First-principles data

[HSE06] monoclinic Cs2TiF4Cl2 (C2/m, monoclinic), P = 3 GPa: calculated lowest direct bandgap = 4.842 eV
[r2SCAN+rVV10+SOC] hexagonal MgGeS2 (P6_3mc, hexagonal), fixed MgSnS2 cell: calculated lowest direct bandgap = 2.118 eV